DFT results

Formula, Space group, System, Functional, Calculated bandgap [eV], experiment
ramsdellite titania, No. 62, uniaxial strain ε = +2.4% along [001], r²SCAN, 3.0, unstrained TiO2 (phase not stated): band gap 3.1 eV (298 K)
Ga₄AlP₂As₃, No. 44, (010)-plane biaxial strain: -2.4%, HSE, 1.6, -